CaSrAsBr (space group Pmm2), on the lattice of SrCaAsI by rev-vdW-DF2 → softest optical mode frequency at q = 0 (negative if unstable) 47.42 cm^-1